Computed values

With DFT (PBEsol), we obtain for a Eu-on-Ba substitution (EuBa) (site 2 of 2) in trigonal Ba₃Hf₂BiO₉ (space group P-3) (1 in 9) a spin polarisation near the Fermi level of 52.33 %, a net spin moment of the cell of 4.588 μB and a largest spin moment on one atom of 6.355 μB.
Calculations on monoclinic Sc₂TaNbO₈ (space group P2) with GW (G₀W₀@PBEsol) yield a computed band gap of 5.5 eV.
With PBEsol+U, we obtain for a vanadium-on-Cu substitution in chalcopyrite CuAlS₂ (1 in 10) a net spin moment of the cell of 4 μB and a largest spin moment on one atom of 2.994 μB.
With DFT (PBEsol), we obtain for a neutral S vacancy (site 1 of 3) in La3CdAlS7 (space group P63) (24-atom cell, from the pure elements) a defect formation energy of 3.8 eV.